First-principles data

Task: estimate the rev-vdW-DF2 result for CCHC(C)CHCCHC/Ru(10-11) (remark: this method missed its lab check).
Answer: formation energy relative to CH$_4$(g) and H$_2$(g) 6.81 eV

Q: What does ωB97X-D3(BJ) give for the gas-phase reaction MoOF4 + SiH(OSiH3)3 → Mo(Si(OSiH3)3)(OH)F4 (second reactant: a molecular model of a hydride; surface modeled: silica) (remark: a species has a lower, rearranged form)?
A: The S(products) − S(reactants) at 298 K and 1 bar is -174.5 J/(mol K) and the ΣZPE(products) − ΣZPE(reactants) is 9.1 kJ mol⁻¹.

Task: estimate the detailed balance with unit sticking on r²SCAN+rVV10//rev-vdW-DF2 result for SiH$_2$F$_2$(ads) on NiSi$_2$(111) with Si termination (remark: the same calculation in rev-vdW-DF2 missed its lab check on binding energies).
Answer: common logarithm of the desorption rate coefficient k$_{des}$ in s⁻¹ at 200 °C 13.0, common logarithm of the desorption rate coefficient k$_{des}$ in s⁻¹ at 300 °C 13.3 and common logarithm of the desorption rate coefficient k$_{des}$ in s⁻¹ at 400 °C 13.4

Q: What does ωB97M-V//ωB97X-D3(BJ) give for HfCl$_3$(OAc)⁺ → Cl⁺ + HfCl$_2$(OAc) in the gas phase (remark: not checked against measurements)?
A: The energy change on dissociation at 0 K is 7.85 eV.

Task: estimate the r²SCAN with HSE06 band edges result for a Ni interstitial (Ni$_{\mathrm{i}}$) in rutile tin(IV) oxide (space group #136) (each chemical potential set to the energy per atom of the pure element) (remark: a lower state may be missing; not checked against measurements).
Answer: formation energy (E$_F$ = E$_g$/2) -0.58 eV and stable charge state q at midgap E$_F$ 2 e

Task: estimate the r2SCAN meta-GGA result for an In atom (bonded to 5 O; 3.15 Å from the defect) at interstitial H (charge -1; as a hydroxyl; nearest metals Ga at 2.5 Å, Zn at 2.7 Å, In at 2.8 Å, In at 3.1 Å and In at 3.1 Å) in amorphous InGaZnO4 of low density (4.75 g/cm³) (remark: not checked against measurements; a learned potential made the glass; metals trap two of the electrons, and in HSE06 such forms are almost never as stable as charge +1; includes a lasting rearrangement of the glass; without the cell's charged background, about 0.2 eV higher per unit of positive charge; with the core hole its sign may differ).
Answer: In 1s XPS binding energy shift (initial-state approximation) referenced to the mean of all In sites in the defect-free film 0.36 eV and In 1s binding energy shift without final-state effects, relative to the same atom in the absence of the defect 0.37 eV

Q: What does r²SCAN+rVV10 give for the reaction Si-O + H2 → Si-H + H-O of one molecule with one Si-O bond in amorphous-phase HfSiO$_4$ (for cleavage of an individual 1.62 Å Si–O bond chosen for a low-lying transition state, target Si bearing 4 O, departing O shared by 1 Si and 2 Hf at 98° and 155° to that bond) (remark: a learned potential made the glass; other bonds change too; the attacked bond doesn't fully break)?
A: The ZPE correction to the barrier measured from the separated reactants (free gas and empty glass) is 0.12 eV and the reaction-energy zero-point correction ΔZPE (free gas and pristine glass as reference) is 0.28 eV.

Q: What does rev-vdW-DF2 give for Zn(C$_2$H$_5$)$_2$* dissociation into Zn(C$_2$H$_5$)* and C$_2$H$_5$* on Zn-precovered Mo(110) (14.3 Zn/nm²) (periodic surface cell of 1.12 square nanometres)?
A: The d(Zn–C) at the transition state for the bond being cleaved is 2.52 angstrom, the magnitude of the TS imaginary frequency with the slab atoms held fixed is 42 cm-1, the net adsorbate charge at the transition state from Bader analysis is -0.21 e and the ZPE correction to E$_a$,fwd is 0.00 eV.

Q: What does a collision-limit estimate on r²SCAN-D4//PBE0-D3(BJ) give for the gas-phase reaction [ZrF4]2 → 2 ZrF4 (remark: not checked against measurements)?
A: The log10 of the upper-bound first-order rate constant (s⁻¹) in the high-pressure limit at 200 °C is 6.9, the log10 of the upper-bound first-order rate constant (s⁻¹) in the high-pressure limit at 300 °C is 8.8 and the log10 of the upper-bound first-order rate constant (s⁻¹) in the high-pressure limit at 400 °C is 10.1.

Task: estimate the transition-state theory on rev-vdW-DF2//r²SCAN+rVV10 result for the reaction OH* + Si(OH)(OtBu)3 → C12H27O4Si* + H2O (Si(OH)(OtBu)3 = tris(tert-butoxy)(hydroxy)silane) on SiOCH model surface of methylated a-SiO$_2$ (2.8 Si-CH$_3$/nm², 1.4 OH/nm²) (in-plane cell area 1.45 nm², pressure of the gas 10 Pa) (remark: this method missed its lab check on sticking probabilities; one patch of a glass that a learned potential made; the slab may have a lower form; with estimated vibrations).
Answer: log10 of the forward rate constant from the adsorbed state (s⁻¹) at 250 °C -1.4

Task: estimate the r²SCAN ΔSCF result for the vacancy–C complex (V$_{\mathrm{O}}$–C$_{\mathrm{O}}$) in alpha-aluminum(III) oxide (space group #167) (charge +2, atom: Al with 4 O at 1.80 to 2.09 Å and 1 C at 1.96 Å, 2.0 Å from the defect) (remark: such values missed their lab check, which had only other elements).
Answer: Al 2p core-level shift relative to the perfect crystal 0.13 eV, initial-state Al 2p binding-energy shift with respect to the pristine crystal 0.38 eV and core-hole screening component of the aluminum 2p XPS chemical shift vs. the defect-free crystal -0.25 eV

Task: estimate the r2SCAN meta-GGA result for fcc Al(100) with 15.7 O atoms per nm², deposited at random and annealed (mean of 2 samples, 128 Å² surface cell) (remark: not checked against measurements).
Answer: fraction of reflected electrons with conserved in-plane wavevector 0.51 and interband reflection fraction for electrons 0.09